First-principles data

Compound; Symmetry; Case; Theory; Remark; Mean defect-induced phonon scattering rate at 1.5 THz [ns⁻¹]
indium gallium zinc oxide (ZnInGaO₄); R3m; Hf at the In position (Hf_In), ordered model, charge +1, no free-carrier scattering, 1e20 defects/cm³; r²SCAN + T-matrix and Boltzmann transport; "this method missed its lab check on dopants that give free carriers; the defect's scattering is probably a little low; the real, disordered material conducts heat much less well"; 10